Calculated properties

amorphous B0.8P0.2O1.7 on monolayer WS2
functional: r2SCAN
remark: a learned potential made the glass; this method failed its lab check
insulator density: 1.736 g/cm³
insulator's optical permittivity: 1.972

amorphous B2Si2O7 on GaN
functional: r2SCAN
remark: a learned potential made the glass
insulator density: 1.890 g/cm³
insulator's optical permittivity: 2.024

amorphous Y0.6Al0.4O1.5 on 4H-SiC
functional: r2SCAN
remark: a learned potential made the glass
insulator density: 4.285 g/cm³
insulator's optical permittivity: 3.353

amorphous Ga₀.₆Ta₀.₄O₁.₆₃N₀.₁₈–4H-SiC interface
functional: r2SCAN
remark: a learned potential made the glass
insulator density: 5.879 g/cm³
insulator's optical permittivity: 3.665

amorphous Pr₀.₇Al₀.₃O₁.₅–Ge₇Sn interface
functional: r2SCAN
remark: a learned potential made the glass; this method failed its lab check
insulator density: 5.675 g/cm³
insulator's optical permittivity: 3.821

amorphous Zr₀.₈Sm₀.₂O₁.₃₈N₀.₃₅–4H-SiC interface
functional: r2SCAN
remark: a learned potential made the glass
insulator density: 5.705 g/cm³
insulator's optical permittivity: 5.038

amorphous Si₀.₇Mg₀.₃O₁.₇–ML MoS₂ interface
functional: r2SCAN
remark: a learned potential made the glass; this method failed its lab check
insulator density: 2.365 g/cm³
insulator's optical permittivity: 2.247

amorphous Ta₀.₈Ti₀.₂O₂.₄–Si interface
functional: r2SCAN
remark: a learned potential made the glass; this method failed its lab check
insulator density: 6.134 g/cm³
insulator's optical permittivity: 3.994

amorphous Ti0.6Si0.4O2 on AlGaAs2
functional: r2SCAN
remark: a learned potential made the glass; this method failed its lab check
insulator density: 2.701 g/cm³
insulator's optical permittivity: 3.243

amorphous Sc₀.₆Zr₀.₄O₁.₄₆N₀.₁₆–GaN interface
functional: r2SCAN
remark: a learned potential made the glass
insulator density: 4.360 g/cm³
insulator's optical permittivity: 4.604

amorphous In₀.₆Al₀.₄O₁.₅–GaN interface
functional: r2SCAN
remark: a learned potential made the glass
insulator density: 5.283 g/cm³
insulator's optical permittivity: 3.592

amorphous Al0.6Mg0.4O1.3 on SiGe
functional: r2SCAN
remark: a learned potential made the glass; this method failed its lab check
insulator density: 2.862 g/cm³
insulator's optical permittivity: 2.675

amorphous Hf₀.₈Zn₀.₂O₁.₈–GaN interface
functional: r2SCAN
remark: a learned potential made the glass
insulator density: 8.509 g/cm³
insulator's optical permittivity: 4.063

amorphous Hf₀.₇Ta₀.₃O₂.₁₅–Si₃Ge interface
functional: r2SCAN
remark: a learned potential made the glass; this method failed its lab check
insulator density: 8.324 g/cm³
insulator's optical permittivity: 4.123

amorphous La₀.₇Al₀.₃O₁.₅–ML WS₂ interface
functional: r2SCAN
remark: a learned potential made the glass; this method failed its lab check
insulator density: 5.406 g/cm³
insulator's optical permittivity: 3.782

amorphous Zr₀.₉La₀.₁O₁.₉₅–4H-SiC interface
functional: r2SCAN
remark: a learned potential made the glass
insulator density: 5.356 g/cm³
insulator's optical permittivity: 4.471

amorphous Mg₀.₉Al₀.₁O₀.₆₄N₀.₂₇–4H-SiC interface
functional: r2SCAN
remark: a learned potential made the glass
insulator density: 2.799 g/cm³
insulator's optical permittivity: 3.536

amorphous Ge₀.₆Mg₀.₄O₁.₃₇N₀.₁₅–SiGe₃ interface
functional: r2SCAN
remark: a learned potential made the glass; this method failed its lab check
insulator density: 3.839 g/cm³
insulator's optical permittivity: 2.988

amorphous SrTiO₃–AlGaAs₂ interface
functional: r2SCAN
remark: a learned potential made the glass; this method failed its lab check
insulator density: 3.831 g/cm³
insulator's optical permittivity: 3.481

amorphous Zr₀.₇Zn₀.₃O₁.₂₄N₀.₃₁–4H-SiC interface
functional: r2SCAN
remark: a learned potential made the glass
insulator density: 5.398 g/cm³
insulator's optical permittivity: 5.049

amorphous CaZrO3 on GaN
functional: r2SCAN
remark: a learned potential made the glass
insulator density: 4.048 g/cm³
insulator's optical permittivity: 3.629

amorphous Be₀.₆Mg₀.₄O₀.₇₃N₀.₁₈–ML MoS₂ interface
functional: r2SCAN
remark: a learned potential made the glass; this method failed its lab check
insulator density: 2.557 g/cm³
insulator's optical permittivity: 3.029

amorphous Si₀.₉B₀.₁O₀.₄₃N₁.₀₁–4H-SiC interface
functional: r2SCAN
remark: a learned potential made the glass
insulator density: 2.584 g/cm³
insulator's optical permittivity: 3.271

amorphous Ga0.9Al0.1O0.91N0.39 on Si
functional: r2SCAN
remark: a learned potential made the glass; this method failed its lab check
insulator density: 4.763 g/cm³
insulator's optical permittivity: 3.871